Formula, Space group, Case, Functional, Result
CoNi2Ga, P4/mmm, "-3% uniaxial strain along [001], other dimensions held", HSE, D(E) averaged from about 0.2 eV below to about 0.2 eV above E_F 0.239 states/eV per atom; spin polarization P close to the Fermi level 10.74 %; maximum spin magnetic moment on a single atom 1.773 μB
C54 titanium digermanide, Fddd, -, r²SCAN, D(E) averaged from about 0.2 eV below to about 0.2 eV above E_F 0.334 states/eV per atom